Simulation summary

crystal, symmetry, case, theory, remark, principal ¹⁷⁷Hf hyperfine value (smallest in size) [MHz], principal ¹⁷⁷Hf hyperfine value (middle in size) [MHz], principal ¹⁷⁷Hf hyperfine value (largest in size) [MHz]
HfO2, Pca21, "Al on Hf's site next to N on O's site, charge +3, spin 1/2, on the O site with 3 Hf at a mean 2.10 Å, about C1 symmetry, nucleus: Hf with 7 O at 2.06 to 2.29 Å, 3.08 Å from the atom with the most spin", hybrid DFT (HSE06), the electron may be partly the host's own; the isotropic part lacks core polarization, 17.5, 17.7, 26.1